Computed values

At the RPBE level, the (001) surface of karrooite (MgTi2O5) (Cmcm) (10.1 Å film) shows a calculated band gap of 2.07 eV. In the lab, bulk MgTi2O5 (pseudobrookite, Cmcm) shows a band gap of 3.4 eV.
At the PBE0@PBE level, orthorhombic-II ZrO2(001) surface (9.7 Å film) shows a calculated band gap of 6.12 eV. When bulk ZrO2 (phase not stated) is measured, the band gap is 5.8 eV (indirect).